Simulation summary

r2SCAN predicts that titanium at a Σ = 7 (111) twist boundary in an fcc copper bicrystal (area per solute atom of 1.16 nm²) (remark: not checked against measurements) has a free-surface segregation energy, ΔE_seg^FS, relative to substitutional solute in bulk Cu, for the lowest-energy site on either fracture surface (negative = segregation favored) of -0.18 eV.
transition-state theory on rev-vdW-DF2//r²SCAN+rVV10 gives bis(ethylcyclopentadienyl)ruthenium adsorbed on a full inhibitor layer of benzotriazole (bound by benzotriazole → C6H5N3*; 1.9 per nm²), less one molecule per cell, on bare Ru(0001) (1.57 nm² cell, gas at 10 Pa) (remark: not checked against measurements; with estimated vibrations) a log10 of the equilibrium fractional coverage of the molecular (non-dissociated) precursor state at 250 °C, ignoring its reactions of -1.7.
RPBE//r²SCAN+rVV10 predicts that the etch step HBr(g) → Br (on 2 Sr) + H (on 1 O) (HBr splitting its H-Br bond, starting over Sr and O) on tetragonal SrTiO3(001) (clean, SrO-terminated) (in-plane supercell area: 1.21 nm2) (remark: not checked against measurements) has an energy change from the separated reactants to the product of -2.41 eV.
RPBE on r²SCAN+rVV10 geometries gives single Mg atom on unsupported graphene with a six-carbon pore, one hexagon in size, whose 6 pore-edge atoms are substituted by O (remark: the same calculation in r2SCAN+rVV10 missed its lab check) an adsorption energy at the most stable site, relative to the isolated atom (positive = bound) of -0.04 eV, an ETS − E_free atom for penetration through the sheet of 0.56 eV, an energy relative to an adatom on the pristine sheet at its deepest site of -0.01 eV and a transition-state energy for passing through the sheet, relative to an adatom on the pristine sheet of 0.51 eV.
LAK ΔSCF on r²SCAN geometries gives an O atom (bonded to 4 Zr at 2.06 to 2.53 Å; 4.1 Å into the amorphous ZrO2 from the electrode's outer plane) in a stack of TiN(001)/a-ZrO2/TiN(001) MIM structure with 5.2 added oxygen atoms per nm² (remark: atoms' shifts narrowly missed their lab check; one small model of the interface; the shift's zero is unsure by a few tenths of an eV) a ΔEB(O 1s) relative to the a-ZrO2 average taken 3–5.5 Å from the metal electrode of 0.20 eV.
scalar-relativistic MP2 gives a neutral Sc atom interacting with a neutral Sr atom in vacuum (lowest state found, impact parameter b = 0, vs. Ecm) (remark: not checked against measurements) a minimum interatomic separation R_min in a collision at 10 eV of 1.718 angstrom, a minimum interatomic separation R_min in a collision at 30 eV of 1.399 angstrom, a minimum interatomic separation R_min in a collision at 100 eV of 1.078 angstrom, a minimum interatomic separation R_min in a collision at 300 eV of 0.817 angstrom and a minimum interatomic separation R_min in a collision at 1000 eV of 0.561 angstrom.
r²SCAN on r²SCAN+rVV10 geometries gives a surface O atom (bonded to 2 Hf, and to Mo of the adsorbate; 0.3 Å below the adsorbate-free surface's top heavy atom) beside intact adsorbed MoO2Cl2 on fluorinated monoclinic HfO2(001), with 7.6 bridging F per nm² (coverage 0.95 per nm²) (remark: one of several forms of this termination; the surface is metastable, as it has a lower form; partly dissociated, with a bond stretched by over 18%) an initial-state Bader charge of O (no core hole) of -1.20 e and a Bader charge of O with the core hole (hole charge included) of -0.76 e.
r²SCAN + T-matrix and Boltzmann transport predicts that Ga replacing C in 4H-carborundum (4H, C(h) site, charge state +1, 2 unpaired electrons, free-carrier scattering neglected, defect concentration 1×10²⁰ cm⁻³, directionally averaged) (remark: this method missed its lab check on dopants that give free carriers; the defect's scattering is probably a little low; leaves out scattering by the defect's spin or reorientation) has a phonon thermal conductivity at 200 K of 213 W/mK, a phonon thermal conductivity at 400 K of 103 W/mK and a phonon thermal conductivity at 600 K of 73.4 W/mK.
HISS predicts that Al on La's site in hexagonal La2O3 (P-3m1) (net spin 0 μB at charge 0 and 1 μB at charge -1) (remark: depends on the cell's size) has a total mass-weighted distortion ΔQ (0/-1) of 2.96 amu^½ Å and a max. atomic displacement, 0/-1 of 0.15 angstrom.
PBE0-D3(BJ)//ωB97X-D3(BJ) predicts that e + AsFBr → F + AsBr+ + 2e (dissociative ionization, gas phase) (remark: not checked against measurements) has a thermochemical threshold at 0 K of 13.01 eV.
r²SCAN+rVV10 predicts that N2H4 adsorbed on TiN(111) terminated by a complete O layer on the sites of the next N layer (molecular adsorbate, areal density 1.08 nm⁻²) (remark: not checked against measurements; an idealized termination) has a binding energy to the surface (negative if bound) of -0.99 eV.
r²SCAN+rVV10 gives O substitutional at the Se site of freestanding single-layer InSe (remark: not checked against measurements) a ΔHf(q = 0) vs O2 gas and solid Se of -1.07 eV.
PBE0-D3(BJ)/SMD//B3LYP-D4 with 12 explicit outer waters gives the aqueous equilibrium [Cr(OH)(H2O)4]⁺ ⇌ [Cr(OH)2(H2O)2] + H2O + H⁺ (remark: the same calculation in ωB97M-V/SMD missed its lab check; the method's mean absolute error on like measurements is 2.2 log units) a −log₁₀ Ka (T = 25 °C) of 7.4.
r²SCAN-D4//ωB97X-D3(BJ) gives the gas-phase ion-pair formation e⁻ + CoCp → Co⁺ + Cp⁻ + e⁻ (remark: not checked against measurements) a thermochemical threshold at 0 K of 9.16 eV.
transition-state theory on rev-vdW-DF2//r²SCAN+rVV10 gives the reaction O-H* + hexyne → O-(hexyne·H)* (hexyne = 3-hexyne) on β-Si3N4(0001) with mixed OH/NH termination (6.0 and 6.0 groups per nm², respectively) (10 Pa gas pressure, 1.50 nm² cell) (remark: this method missed its lab check on sticking probabilities; the slab has a lower form) a log₁₀ of the net reaction rate per surface site (s⁻¹) at 150 °C, side reactions ignored of -13.1, a log₁₀ of the net reaction rate per surface site (s⁻¹) at 250 °C, side reactions ignored of -10.6, a log₁₀ of the net reaction rate per surface site (s⁻¹) at 350 °C, side reactions ignored of -8.9 and a log₁₀ of the net reaction rate per surface site (s⁻¹) at 450 °C, side reactions ignored of -7.7.
ωB97M-V//ωB97X-D3(BJ) gives the gas-phase dissociation GeMeF2⁺ → GeMeF + F⁺ (remark: not checked against measurements) a dissociation energy (T = 0 K) of 12.98 eV.
PBE0-D3(BJ)//ωB97X-D3(BJ) predicts that the gas-phase dissociation SiMeEt → SiEt + CH3 (remark: not checked against measurements) has a bond dissociation energy at 0 K of 3.06 eV.
RPBE//rev-vdW-DF2 gives the reaction CH3NC(CH3)NC* + O* → CH2NC(CH3)NC* + OH* on the Ir(111) surface (remark: not checked against measurements) a reaction energy E_rxn, non-interacting separate adsorbates of -0.02 eV.
r²SCAN+rVV10 predicts that the reaction Cd(hfac)2* → Cd vacancy + Cd(hfac)2(g) at a top Cd atom (originally bonded to 7 F) on CdF2(111) (1.50 nm² cell) (remark: not checked against measurements) has a desorption energy of the volatile etch product of 4.10 eV.
ωB97M-V/SMD//B3LYP-D4 gives the TS3 structure on the Si–O cleavage pathway of SiF3-OSi(OH)F2 (a molecular model of SiO2) reacting with H3PO4 in water (3 further explicit waters, etchant at 1 mol/L, associative path; at this point: Si-O breaks and H transfer) an intrinsic atomic orbital (IAO) charge on the Si center of 2.04 e and a leaving O atom charge (IAO) of -0.93 e.
r²SCAN ΔSCF predicts that an O atom (of a hydroxyl; neighbours Zn at 2.04 Å (which has 5 O), In at 2.22 Å (6 O); H at 0.972 Å; 0.97 Å from the defect) at interstitial H (charge +1; as a hydroxyl; nearest metals Zn at 2.5 Å, Ga at 2.6 Å, In at 2.6 Å, Zn at 2.9 Å and In at 3.1 Å) in amorphous InGaZnO4 cooled from the melt at 270 K/ps (remark: a learned potential made the glass; without the cell's charged background, about 0.2 eV higher per unit of positive charge) has an EB(O 1s) − ⟨EB(O 1s, defect-free film)⟩ of 0.85 eV.
LDA predicts that wurtzite-type AlN with scandium substituted on 25% of the cation sites ((0001) film, εxx = εyy = +2%, single SQS cell (Al36Sc12N48), lowest unconstrained switching pathway found, 48 f.u. switched) (remark: not checked against measurements) has a polarization switching barrier of 61.0 meV per formula unit.
PBE0-D3(BJ)//ωB97X-D3(BJ) predicts that the gas-phase dissociative electron attachment e⁻ + SiO2 → SiO⁻ + O (remark: not checked against measurements) has a thermochemical threshold at 0 K of 4.04 eV.
HSE06 predicts that an In dangling bond (backed by two As and one O) near the interface of HfO2 on In-terminated InAs(001) (0.3 Å into the InAs from interface 1, the upper cation-terminated (001) face of InAs against HfO2, total charge 0, reaction: In• + H2 → In-H + H) (remark: one path at one site in one model; the released atom ends up bonded, not free; not checked against measurements) has a ΔE‡ (forward) of 1.43 eV, an energy of the transition state relative to the final state of 0.24 eV and an energy difference between final and initial states, E_f − Ei of 1.19 eV.